Calculated properties

elementary step *SiOC(CH3)(CHC(CH3)(O)) → *acac + *Si over Ru(10-15), acac: acetylacetonate
functional: rev-vdW-DF2
remark: not checked against measurements
reaction energy for separately adsorbed reactants and products: -0.20 eV

the reaction CH3CH(CH)CH3* → CH3CH(C)CH3* + H* on Al/Co-terminated CoAl(110)
functional: optB88-vdW//rev-vdW-DF2
remark: not checked against measurements
reaction energy for separately adsorbed reactants and products: -0.77 eV

the reaction Al(CH3)F* → AlF* + CH3* on Mo(110)
functional: r2SCAN+rVV10//rev-vdW-DF2
remark: this method puts whole depositions too far uphill
reaction energy for separately adsorbed reactants and products: -0.67 eV

*Ir(CH2CHCH2) → *Ir(CH2CHCH) + *H over Ir(111)
functional: r2SCAN+rVV10//rev-vdW-DF2
remark: this method puts whole depositions too far uphill
reaction energy for separately adsorbed reactants and products: 0.20 eV

reaction Al(C2H5)2(hfac)* → Al(C2H5)2* + hfac* on Al-terminated θ-CuAl2(001), hfac: hexafluoroacetylacetonate
functional: rev-vdW-DF2
remark: this method puts whole depositions too far uphill; the surface itself rearranges
reaction energy for separately adsorbed reactants and products: 0.25 eV

dried amorphous SiO2, with strained, exposed Si and 1.4 free OH per nm², reaction O-H* + HfCl4 → O-HfCl3* + HCl, 1.45 nm² cell
functional: HSE06-D3(BJ)//r2SCAN+rVV10
remark: not checked against measurements; one patch of a glass that a learned potential made; the slab has a lower form
reaction energy from the separated reactants to the adsorbed products: -0.94 eV
ΔEr for non-interacting reactants going to non-interacting products: -0.49 eV
ΔE_des (gaseous product): 0.44 eV

hydrogenated amorphous silicon carbide (a-SiC:H, 42 at.% H, Si40C44H60 cell), reaction Si-H + H2 → Si-H + H2 of one molecule with one Si-H bond, for a single site chosen for its low-energy transition state, bond length 1.49 Å, the Si under attack bound to 1 H and 3 C and the departing H to 1 Si
functional: r2SCAN on r2SCAN+rVV10 geometries
remark: the same calculation in r2SCAN+rVV10 missed its lab check on reaction energies; the glass is a bond-switching model; an exchange, so it measures only a rearrangement of the glass
E(reacted glass) + E(gas-phase by-product) − E(pristine glass) − E(gas-phase reactant): 0.00 eV

*CCHCHCCHCHCH2CO → *CCHCHCCHCHCHCO + *H over Rh(211)
functional: rev-vdW-DF2
remark: not checked against measurements
reaction energy for separately adsorbed reactants and products: -0.10 eV